Calculated properties

HCl adsorbed on bare α-quartz SiO2(0001), closed by siloxane bridges (coverage 0.70 per nm², intact) was studied in RPA+rSE@PBEsol//r2SCAN+rVV10 (remark: not checked against measurements), where its adsorption energy E$_{ads}$ (negative = exothermic) equals -0.19 eV.

Within HSE06-D3//r2SCAN+rVV10, SiMe3(NMe2) adsorbed on Si(111), with one H on each top Si atom (coverage 0.87 per nm², intact) (remark: not checked against measurements) is found to have an adsorption energy E$_{ads}$ (negative = exothermic) of -0.51 eV.

Mn(EtCp)2 adsorbed on hydroxylated α-Al2O3(0001), with 15.3 bridging OH per nm² (coverage 0.73 per nm², intact) was studied in r2SCAN+rVV10 (remark: not checked against measurements), where its adsorption energy E$_{ads}$ (negative = exothermic) equals -1.03 eV.